SevenNet-0 (machine-learned potential) predicts that AuCo₄NiSn₂ (Amm2) has a lowest optical phonon at the zone centre (negative if imaginary) of 56.37 cm⁻¹.
GFN1-xTB (tight binding) predicts that NbMo₃S₄Se₄ (P6̄m2) (remark: doubtful: it relaxed to a cell whose proportions differ from the given one's by over 8%) has a lowest optical phonon at the zone centre (negative if imaginary) of 10.54 cm⁻¹.
MACE-MPA-0 (machine-learned potential) gives Cs₂Sn₂O₅ (C2/m) a lowest optical phonon at the zone centre (negative if imaginary) of -61.15 cm⁻¹.
PET-OMAD-S+D3(BJ) (machine-learned potential) gives ZnLuAlS₄ (I4̄) a lowest optical phonon at the zone centre (negative if imaginary) of 78.60 cm⁻¹.